Simulation summary

At the PET-MAD-S 1.6 (machine-learned potential) level, Mg4SnN4 (magnesium tin nitride) (space group P-43m, cubic) shows a V/N of 13.0 Å3/atom.